{"formula": "*BHN(C(CH3)(NCH(CH3)2))(CH(CH3)2) → *iPr-amd + *BH step on copper (111)", "case": "iPr-amd: N,N'-diisopropylacetamidinate", "xc": "rev-vdW-DF2", "boron-nitrogen distance in the activated complex (bond being broken) [angstrom]": 2.40, "rigid-slab imaginary frequency at the first-order saddle point, given as a positive number [cm-1]": 61, "net Bader charge on the adsorbate in the activated complex [e]": -0.39, "zero-point energy correction to the forward activation energy [eV]": -0.10}
{"formula": "surface reaction BN(ads) → B(ads) + N(ads) on Ru(10-15)", "xc": "rev-vdW-DF2", "boron-nitrogen distance in the activated complex (bond being broken) [angstrom]": 2.32, "rigid-slab imaginary frequency at the first-order saddle point, given as a positive number [cm-1]": 234, "net Bader charge on the adsorbate in the activated complex [e]": -0.72, "zero-point energy correction to the forward activation energy [eV]": -0.04}